Simulation summary

compound; space group; system; theory; remark; substitutional energy [eV]
Ga3AlSb4; P-4m2; In_Ga center (site 1 of 2), 1 of 12 replaced; MS1; doubtful: it includes the strain energy of another functional's geometry; 0.16